First-principles data

## monoclinic zirconium dioxide (No. 14), Co_Zr defect, spin-2 center in the +1 charge state, symmetry close to C1
PBEsol on HSE06 geometries results
remark: a lower, rearranged state exists; the ground state is unsure; another electronic state than HSE06's
total net spin on cobalt atoms: 2.25 electrons
total net spin on oxygen atoms: 1.74 electrons
total net spin on zirconium atoms: 0.01 electrons